Calculated properties

Within PBEsol on HSE06 geometries, Mn on Ga's site next to a vacancy of Ga in wurtzite GaN (P63mc) (charge +2, spin 5/2, about Cs symmetry, nucleus: Ga with 4 N at 1.93 to 1.94 Å, 5.57 Å from the atom with the most spin, mean of 2 alike) (remark: a state with opposed spins is lower; the ground state is unsure; not a gapped ground state in this method; the isotropic part lacks core polarization) is found to have a ⁶⁹Ga isotropic hyperfine coupling of -18.6 MHz and a ⁶⁹Ga anisotropic hyperfine parameter b (A∥ = a + 2b) of -0.48 MHz. Within HSE06, a Ge-on-Ga substitution next to a Be-on-Ga substitution in β-Ga$_{2}$O$_{3}$ (C2/m) (charge +1, spin 1/2, on the Ga site with 4 O at a mean 1.84 Å and the Ga site with 4 O at a mean 1.84 Å, about C1 symmetry, nucleus: Ga with 4 O at 1.84 to 1.87 Å, 3.35 Å from the atom with the most spin) (remark: the isotropic part lacks core polarization) is found to have a ⁶⁹Ga isotropic hyperfine coupling of -3.88 MHz and a ⁶⁹Ga anisotropic hyperfine parameter b (A∥ = a + 2b) of 0.40 MHz. Within PBEsol on HSE06 geometries, an Ir-on-Ga substitution in GaAs (charge 0, spin 1, about Cs symmetry, nucleus: Ga with 4 As at 2.45 to 2.49 Å, 3.99 Å from the atom with the most spin, mean of 2 alike) (remark: the ground state is unsure; the isotropic part lacks core polarization) is found to have a ⁶⁹Ga isotropic hyperfine coupling of 41.3 MHz and a ⁶⁹Ga anisotropic hyperfine parameter b (A∥ = a + 2b) of 2.00 MHz. Within HSE06, a Li-on-Mg substitution next to a Ga-on-Mg substitution in MgO (charge +1, spin 1/2, about Cs symmetry, nucleus: Ga with 6 O at 1.99 to 2.06 Å, part of the defect, 3.61 Å from the atom with the most spin) (remark: HSE06, which gave the structure, may spread the hole too far; the isotropic part lacks core polarization) is found to have a ⁶⁹Ga isotropic hyperfine coupling of -4.16 MHz and a ⁶⁹Ga anisotropic hyperfine parameter b (A∥ = a + 2b) of 0.34 MHz. Antisite P on the Ga sublattice in GaP (charge +1, spin 1/2, about C3v symmetry, nucleus: Ga with 4 P at 2.36 to 2.37 Å, 9.86 Å from the atom with the most spin, mean of 3 alike) was studied in HSE06 (remark: the isotropic part lacks core polarization), where its ⁶⁹Ga isotropic hyperfine coupling equals 16.0 MHz and its ⁶⁹Ga anisotropic hyperfine parameter b (A∥ = a + 2b) equals 0.72 MHz.